First-principles data

trigonal Bi₃SBr₇ (P3m1, #156) by r2SCAN+rVV10 -> me* in the ab plane 0.34 m_0, electron effective mass along the c axis 7.7 m_0
La2TeO6 (P212121) by r2SCAN -> me*[100] 0.68 m_0, electron effective mass along the c axis 0.75 m_0, b-axis electron effective mass 0.85 m_0
K2CeTbTe4 (P2/m) by r2SCAN+rVV10 -> me*[100] 7.1 m_0, b-axis electron effective mass 9.2 m_0, conduction-band effective mass normal to the (001) plane 28 m_0
triclinic AlCuCOCl₄ (P-1, #2) by r2SCAN+rVV10 -> CB effective mass me* at 19° from the a* direction 14 m_0, electron mass 5° off the [01−1] direction 18 m_0, electron mass 20° off the [111] direction 24 m_0
monoclinic ZrCaGeO₅ (C2/c, #15) by r2SCAN -> b-axis electron effective mass 0.50 m_0, electron mass 5° off the [101] direction 0.56 m_0, electron mass 10° off the [10−1] direction 0.67 m_0
Cs4H2ClF (Imma) by r2SCAN+rVV10 -> me*[100] 0.68 m_0, b-axis electron effective mass 1.5 m_0, electron effective mass along the c axis 1.8 m_0
monoclinic InNa₂RbBr₄ (P2/m, #10) by r2SCAN+rVV10 -> electron effective mass at 17° from the normal to the ab plane 0.51 m_0, b-axis electron effective mass 0.72 m_0, electron effective mass along a direction 17° from [100] 1.5 m_0
monoclinic VSn₂NaCl₈ (P2/m, #10) by r2SCAN+U+rVV10 -> electron effective mass along the c axis 2.3 m_0